DFT results

strontium calcium titanium oxide (SrCaTi$_{2}$O$_{6}$) [I$\bar{4}$2m, #121], (100) slab, 10.8 Å film
functional: PBE
ionization potential: 6.10 eV

GePbCSn [R3m], (11-20) surface, 4.1 Å film
functional: PW91+SOC
remark: doubtful: it includes the strain energy of another functional's geometry
surface energy per unit area: 0.49 J m⁻²

tellurium [Pm$\bar{3}$m, #221], (001) slab, 12.8 Å film
functional: PBE
surface energy per unit area: 0.14 J m⁻²

RuNi2AgAl4 [P4/mmm]
functional: optB88-vdW
density of states within about 0.4 eV of the Fermi energy: 0.436 states/eV per atom